DFT results

Within LDA on r2SCAN+rVV10 geometries, an isolated slab with 6 metal-atom layers built from bulk P42/nmc Hf0.5Zr0.5O2 in the (101) orientation (indexed on a 3.6 × 3.6 × 5.2 Å cell, Hf and Zr in alternate planes, with 2 H2O taken up on each face, doped with 1 Ge for Hf per 45 Å² cell, dopants in the outermost cation layer at the face with the higher vacuum level before doping) (remark: not checked against measurements) is found to have a solution energy (taking up rutile GeO2 and giving off monoclinic HfO2) of -0.017 eV per Ge.